First-principles data

Al2O3 (amorphous, 7.2 surface OH per nm²), surface O atom (bonded to 3 Al; 2.8 Å below the surface's top heavy atom; O-Al 1.76 to 1.85 Å; one of 6 alike) / HSE06 ΔSCF on r²SCAN+rVV10 geometries (remark: one small patch, and a learned potential made the glass; the surface is metastable, as it has a lower form) / O 1s binding energy (referenced to the vacuum level, calibrated to one measured line) 536.73 eV / O 1s core-level shift with respect to the substrate line 0.74 eV
low-cristobalite SiO2 (101) facet terminated by single silanols at 4.9/nm², O atom (in C9H23HfN2O; bonded to C and Hf; accepting an H bond from O) of the adsorbed product of the step O-Hf(NEtMe)3* + iPrOH → O-Hf(NEtMe)2(OiPr)* + HNEtMe (earlier: Hf(NEtMe)4 binds at O-H and loses NEtMe as HNEtMe), 0.61 nm⁻² coverage / PBEsol ΔSCF on r²SCAN+rVV10 geometries (remark: its lab check passed, but had no case like this; the product may have lower forms) / O 1s XPS binding energy referred to the vacuum level of the surface before adsorption and calibrated to a single measured peak 536.62 eV / O 1s core-level shift with respect to the substrate line -1.32 eV
HfO2(-111) (monoclinic, hydroxylated, 2.3 terminal OH nm⁻² + 2.3 bridging OH nm⁻²), surface O atom (bonded to H and Hf, and to Si of the adsorbate; 0.2 Å above the adsorbate-free surface's top heavy atom) beside intact adsorbed Si(nPr)Cl3, 0.76 nm⁻² coverage / HSE06 ΔSCF on r²SCAN+rVV10 geometries (remark: its lab check passed, but had no case like this; at best metastable, as a reacted form is lower) / O 1s XPS binding energy referred to the vacuum level of the surface before adsorption and calibrated to a single measured peak 538.15 eV / O 1s core-level shift with respect to the substrate line 2.95 eV